According to r2SCAN, interstitial B at the coincidence interface of Al-terminated θ-CuAl2(001) with Ti(0001) (interstitial solute at its most stable position, 1.08 nm² of interface per solute, lattices rotated 15° and matched at 3:15 surface cells, imposed titanium strains 0.1% and -3.6%) (remark: not checked against measurements; an idealized interface, with no sites tried inside the Ti; the partner has distorted; may depend strongly on the coverage; the host has moments that may be an artifact; the interface was relaxed in a higher electronic state) has a solute segregation energy from a bulk interstitial position in CuAl2 (negative for binding) of -2.21 eV.

At the HSE06 level, Mn on Si's site in 3C-SiC [F-43m] (net spin 4 μB at charge -1 and 5 μB at charge -2) (remark: such energies were too low in their lab check) shows a vertical optical transition energy for electron ionization at q = -2 of 0.43 eV and a photon energy of vertical emission on hole capture at charge -2, if radiative of 1.80 eV.

At the r2SCAN level, 4H-SiC (P63mc) with V on 1.56% of the Si sites (7.6×10²⁰ cm⁻³) (periodic array of neutral dopants, site beside 4 C (quasi-cubic), at the undoped r2SCAN lattice, site symmetry m) (remark: not checked against measurements; another form is close in energy, and other methods may prefer it) shows a mean lattice strain Δa/a on cell relaxation of 0.100 %, a stress-free strain along c of 0.053 %, a linear strain transverse to c on releasing the cell constraint of 0.123 %, a fractional lattice constant change divided by dopant number density of 1.32 Å^3 and a calculated ΔEg from dopant-induced strain only of 0.004 eV.

At the r2SCAN level, the R3m phase of InGaZnO4 with tantalum impurities occupying 4% of the gallium lattice sites (4.9×10²⁰ per cm³) (crystalline, separate Ga and Zn layers, periodic dopants (q = 0), undoped r2SCAN cell, w/o SOC) (remark: not checked against measurements) shows a cell volume times rms matrix element of the dopant potential between conduction states separated by 0.50 Å⁻¹ and lying 0.80 eV from the band edge of 25 eV Å³.

At the r2SCAN level, Re on B's site in Al7BN8 [Cm] (an ordered alloy) (remark: the spin is unsure) shows a number of unpaired spins in charge state +4 of 0.0, a number of unpaired spins in charge state +3 of 1, a number of unpaired spins in charge state +2 of 2, a number of unpaired spins in charge state +1 of 1, a number of unpaired spins in charge state 0 of 0.0 and a number of unpaired spins in charge state -2 of 2.

At the PBE0-D3(BJ)//ωB97X-D3(BJ) level, the gas-phase protolysis SiCl4 + PH3 → PH2SiCl3 + HCl shows a reaction enthalpy ΔHr (298 K) of 56.9 kJ mol⁻¹.

At the rev-vdW-DF2 level, N2H4 adsorbed on Rh(111) precovered with 1.9 (Cp) per nm² (1.57 nm² cell) shows a closest N(ads)–Rh(surf) contact of 2.11 Å, an adsorbate N–H bond length of 1.03 Å and an internal N-N bond length of the adsorbate of 1.46 Å.

According to r2SCAN with semicore states, an In atom (bonded to 6 O at 2.15 to 2.28 Å) in In-Ga-Zn oxide (amorphous, 5:1:3 metal atomic ratio) (defect-free quenched configuration #5) (remark: such values missed their lab check, which had only other elements; a learned potential made the glass; the sign means little, as η is near 1) has a QCC C_Q for In-115 of -80 MHz.

At the B3LYP-D4/C-PCM level, the Sn(OH)2F-OSn(OH)3 cluster model of SnO2 at the second transition state of tin–oxygen bond scission by HF2⁻ in aqueous medium (3 further explicit waters, etchant at 1 mol/L, a path on which the metal first binds the new group; at this point: Sn-F forms and H transfer) shows a d(Sn–O) for the bond to the leaving group of 2.105 Å, a magnitude of the imaginary vibrational frequency of 53 1/cm, a length of the partially formed Sn-F bond of 3.406 Å and an angle between the forming bond and the leaving-group bond of 90 degrees.

At the r2SCAN level, an H atom (neighbours Ga at 1.58 Å (which has 4 O), In at 2.26 Å (4 O); nearest O at 2.52 and 2.57 Å) at an O vacancy holding two H (charge +2; as one H on metal and a hydroxyl; the missing O was bonded to 2 In and 2 Ga; nearest metals Ga at 1.9 Å, Ga at 2.4 Å, In at 2.5 Å, In at 3.0 Å and In at 3.4 Å) in In-Ga-Zn oxide (amorphous, 2:3:1 metal atomic ratio) (remark: such values missed their lab check, which had only other elements; a learned potential made the glass) shows a ²H C_Q of 0.073 MHz and an EFG asymmetry parameter η of 0.11.

At the RPBE//rev-vdW-DF2 level, the RuH2(PF3)4 adsorbate on the aluminum-terminated (100) face of RuAl already covered by 14.9 additional aluminum atoms per square nanometer (surface cell area 1.61 nm²) (remark: the same calculation in rev-vdW-DF2 missed its lab check on clean surfaces; an adsorbed state may be short-lived; the layer is metastable) shows an adsorption energy difference from the bare surface (positive if weaker) of 0.11 eV.

According to rev-vdW-DF2, an ordered monolayer of the amine C6H7N (R-NH2 → RNH2*, R = phenyl) on bare Ni(111) surface (3.85 molecules/nm², 2 per cell) (remark: not checked against measurements; uncertain by about 0.2 μB) has a change in spin moment of the ferromagnetic slab upon adsorption of -0.2 μB per molecule.